{"formula": "MgPd14Sb", "sg": "No. 123", "case": "Cd replacing Pd (site 1 of 5), 1 in 28", "xc": "BLYP", "remark": "doubtful: it includes the strain energy of another functional's geometry", "substitution energy [eV]": -1.17}
{"formula": "In4Al3P3As4", "sg": "No. 8", "case": "Si replacing Al (site 2 of 3), 1 in 9", "xc": "LDA", "remark": "doubtful: it includes the strain energy of another functional's geometry", "substitution energy [eV]": 1.72}
{"formula": "gadolinium titanate", "sg": "No. 227", "case": "Sc replacing Ti, 1 in 8", "xc": "MACE-MPA-0 (machine-learned potential)", "substitution energy [eV]": 0.04}
{"formula": "pyrite-type palladium pernitride", "sg": "No. 205", "case": "Ta replacing Pd, 1 in 16", "xc": "optB88-vdW", "remark": "doubtful: it includes the strain energy of another functional's geometry", "substitution energy [eV]": -1.19}
{"formula": "HfSnPtS6", "case": "Sb substituting for Pt in a sheet, 1 in 4", "xc": "N12", "remark": "doubtful: it includes the strain energy of another functional's geometry", "substitution energy [eV]": 0.58}
{"formula": "alpha-arsenic tritelluride", "sg": "No. 12", "case": "Cd replacing Te (site 3 of 3), 1 in 18", "xc": "SevenNet-0 (machine-learned potential)", "remark": "doubtful: it includes the strain energy of another functional's geometry", "substitution energy [eV]": 0.30}
{"formula": "WAlO4", "sg": "No. 65", "case": "Re replacing W, 1 in 4", "xc": "WC", "remark": "doubtful: it includes the strain energy of another functional's geometry", "substitution energy [eV]": 1.26}
{"formula": "Al3P2Sb", "sg": "No. 156", "case": "S replacing P (site 1 of 2), 1 in 18", "xc": "PET-MAD-S 1.6 (machine-learned potential)", "substitution energy [eV]": -0.22}
{"formula": "BaNi4O8", "sg": "No. 166", "case": "Sn replacing Ni (site 1 of 2), 1 in 8", "xc": "OFR2", "remark": "doubtful: it includes the strain energy of another functional's geometry", "substitution energy [eV]": -1.65}
{"formula": "LaCo4B", "sg": "P6/mmm", "case": "Zr substituting for La (18-fold site), 1 in 6", "xc": "HSE06", "remark": "doubtful", "substitution energy [eV]": -2.19}
{"formula": "RbC2O2", "sg": "No. 2", "case": "As replacing C, 1 in 12", "xc": "LDA", "remark": "doubtful: it includes the strain energy of another functional's geometry", "substitution energy [eV]": 2.10}
{"formula": "W7Mo5", "sg": "Cmmm", "case": "Re substituting for W (site 2 of 3), 1 in 14", "xc": "HSE06", "substitution energy [eV]": -0.01}
{"formula": "EuIrAl4Si2", "sg": "P4/mmm", "case": "Ni substituting for Ir, 1 in 4", "xc": "PBEsol", "substitution energy [eV]": 1.03}
{"formula": "TiTa6W", "sg": "Pm-3", "case": "Mo substituting for W, 1 in 4", "xc": "r²SCAN+SOC", "substitution energy [eV]": -0.01}
{"formula": "HfCo5", "sg": "No. 216", "case": "Ni replacing Co (16-fold site), 1 in 20", "xc": "HSE06", "remark": "doubtful: it includes the strain energy of another functional's geometry", "substitution energy [eV]": -0.34}
{"formula": "CdP2", "sg": "Pna21", "case": "Li substituting for Cd, 1 in 8", "xc": "PET-OMat-S+D3(BJ) (machine-learned potential)", "substitution energy [eV]": -0.71}
{"formula": "Ag5Cu2", "sg": "No. 139", "case": "Au replacing Ag (site 3 of 3), 1 in 25", "xc": "PET-OMat-S (machine-learned potential)", "substitution energy [eV]": -0.23}
{"formula": "HfGe4SiN8", "sg": "R3m", "case": "C substituting for N (next to 1 Si), 1 in 32", "xc": "r2SCAN", "substitution energy [eV]": 3.22}
{"formula": "nickel aluminate", "sg": "No. 141", "case": "As replacing Al, 1 in 8", "xc": "r2SCAN", "remark": "doubtful: it includes the strain energy of another functional's geometry", "substitution energy [eV]": 6.22}
{"formula": "ScIn2AlN4", "sg": "No. 38", "case": "Hf replacing Sc, 1 in 4", "xc": "PBEsol", "substitution energy [eV]": 0.47}
{"formula": "NiAg4Al5", "sg": "No. 6", "case": "In replacing Al (site 1 of 5), 1 in 20", "xc": "LDA", "remark": "doubtful: it includes the strain energy of another functional's geometry", "substitution energy [eV]": 0.51}
{"formula": "CaB2C2", "sg": "No. 140", "case": "Na replacing Ca, 1 in 8", "xc": "r2SCAN", "substitution energy [eV]": 2.88}
{"formula": "SrPdSb", "sg": "I41md", "case": "Na substituting for Sr, 1 in 10", "xc": "r²SCAN+D3(BJ)", "substitution energy [eV]": 2.05}
{"formula": "wurtz-stannite Cu2CdSiS4", "case": "Ca replacing Cu, 1 in 8", "xc": "LDA", "remark": "doubtful: it includes the strain energy of another functional's geometry", "substitution energy [eV]": -1.30}